With r2SCAN molecular dynamics, we obtain for the recoil ejection of AlO from the surface of initially clean Al(111) surface with O at a coverage of 3.6 × 10¹⁴ cm⁻² (kick along the outward normal to the group AlO as a whole with ligands that it shared with its neighbours, which has 6 Al-Al, 1 Al-O and 2 O-Al bonds to the surface and whose Al lies 0.61 Å below the highest atom, 0.83 nm² cell at 0 K, one trajectory after a recoil of 12.33 eV) a maximum restoring force on AlO of 3.53 eV/Å, a Δz of AlO at F<sub>max</sub> of 1.44 Å, an off-normal angle of the AlO trajectory as it gets clear of the surface of 33 degrees, a parallel kinetic energy E<sub>∥</sub> of AlO on clearing the surface of 0.40 eV, a kinetic part of the AlO rovibrational energy at escape of 1.07 eV and a kinetic energy of the substrate when the AlO group clears the surface of 0.68 eV.